First-principles data

monoclinic VCrF₅ [C2/c] by PBE -> net moment 0.86 μB/atom; vs expt.: saturation moment per atom 0.123 μB
monoclinic LiBrO₄ [P2/c] by rev-vdW-DF2 -> density 3.96 g/cm³, energy above competing phases 429 meV/atom
hexagonal Ga₃Hf₅ [P6₃/mcm] by r2SCAN -> net moment 0.10 μB/atom
trigonal HfLuSbO₆ [P321] by r2SCANh -> volume 12.6 Å³/atom
thortveitite-type Mn₂P₂O₇ by r2SCAN+U -> density 3.72 g/cm³, energy above competing phases -30 meV/atom; vs expt.: density 3.707 g/cm³ (298 K)
rhombohedral Sn₃Ge₅O₁₂ [R3] by r2SCAN -> energy of formation -1.64 eV/atom
orthorhombic Co₄F₁₃ [Immm] by r2SCAN+U -> density 3.92 g/cm³, energy above competing phases 80 meV/atom
rhombohedral Pt₂CsTe₃ [R3̄m] by r2SCAN+rVV10 -> density 7.73 g/cm³, energy above competing phases -36 meV/atom, cohesive energy 4.10 eV/atom